{"compound": "tetragonal FeMnSe₂", "space_group": "P-4m2", "system": "-1.5% uniaxial deformation along [001]", "method": "r2SCAN+D3(BJ)", "D(E) averaged from about 0.2 eV below to about 0.2 eV above EF [states/eV per atom]": 0.479, "⟨vF⟩ [10⁵ m/s]": 3.658, "spin polarization near EF [%]": 1.54, "maximum atom-resolved spin moment [Bohr magnetons]": 2.779, "energy difference ΔE with respect to the unstrained lattice [meV per atom]": 0.681, "uniaxial stress σ (positive in tension) [GPa]": -0.728}
{"compound": "trigonal Hf₃S₅Te", "space_group": "P3m1", "system": "(0001) biaxial strain, ε∥ = +3.6%, ε⊥ = 0", "method": "vdW-DF-cx", "D(E) averaged from about 0.2 eV below to about 0.2 eV above EF [states/eV per atom]": 0.207}
{"compound": "tetragonal BiAuPd₅", "space_group": "P4/mmm", "method": "DFT (PBEsol)", "D(E) averaged from about 0.2 eV below to about 0.2 eV above EF [states/eV per atom]": 0.656, "polycrystalline shear modulus in the Voigt-Reuss-Hill approximation [GPa]": 41.89, "Young's modulus (Voigt–Reuss–Hill average) [GPa]": 115.2, "elastic modulus C11 [GPa]": 183.0, "elastic modulus C12 [GPa]": 137.3, "elastic modulus C13 [GPa]": 138.8}
{"compound": "trigonal Cu₅NiRh₄", "space_group": "P3m1", "method": "DFT (PBEsol)", "D(E) averaged from about 0.2 eV below to about 0.2 eV above EF [states/eV per atom]": 1.064, "spin polarization near EF [%]": -12.92, "maximum atom-resolved spin moment [Bohr magnetons]": 0.635}